{"formula": "bare TiC(100) surface", "case": "MoF6 adsorbed, 1.21 nm² cell", "xc": "r²SCAN+rVV10", "shortest distance from the molecule's Mo to the surface's C [Å]": 2.01, "shortest distance from the molecule's F to the surface's Ti [Å]": 2.01, "largest Mo-F bond stretch on adsorption [%]": 12, "net Bader charge on the adsorbed molecule [e]": -1.15}